DFT results

At the SCAN level, θ-MnN (I4/mmm) (+1.6% biaxial strain in the (001) plane) shows a magnetic moment of 0.00 μ_B/atom.
At the hybrid DFT (HSE06) level, AlCo₄GaSn₂ (Pmmm) shows a magnetic moment of 0.45 μ_B/atom.
According to r2SCAN+rVV10, LiNiBr4 (I-4) (remark: not the ground state; doubtful: it relaxed to a cell whose proportions differ from the given one's by over 8%) has a magnetic moment of 0.50 μ_B/atom.
According to LAK, Cr₂La₂O₃Se₂ (I4/mmm) (same cell size and shape as La₂Cr₂O₃S₂) has a magnetic moment of 0.89 μ_B/atom.